DFT results

clean (001)-oriented monoclinic HfO2 surface, surface Hf atom (bonded to 6 O, and to O of the adsorbate; 1.1 Å below the adsorbate-free surface's top heavy atom) beside intact adsorbed Si(OEt)4, at a coverage of 0.95/nm²; HSE06 ΔSCF on r2SCAN+rVV10 geometries (remark: its lab check passed, but had no case like this; the surface is metastable, as it has a lower form; partly dissociated, with a bond stretched by over 18%; at best metastable, as a reacted form is lower; less sure for a transition metal in a compound); Hf 4f7/2 CLS relative to the substrate component: 0.36 eV